Within DFT (PBEsol), ordered Ta$_{0.25}$Nb$_{0.75}$Se$_2$ (Cmmm) is found to have a crystallographic density D$_x$ of 6.656 g cm⁻³, an average nearest-neighbor distance of 2.527 Å, a cell parameter a of 8.928 Å, a lattice parameter b of 8.939 Å, a c-axis length of 6.824 Å and a ⟨d$_{NN}$⟩ (Se site, 3-fold coordination) of 2.553 Å.
ordered Ga$_{0.875}$Al$_{0.125}$Bi (P-4m2) was studied in DFT (PBEsol), where its crystallographic density D$_x$ equals 7.139 g cm⁻³, its average nearest-neighbor distance equals 2.743 Å, its cell parameter a equals 4.486 Å, its c-axis length equals 25.28 Å and its ⟨d$_{NN}$⟩ (Bi site, 4-fold coordination) equals 2.744 Å.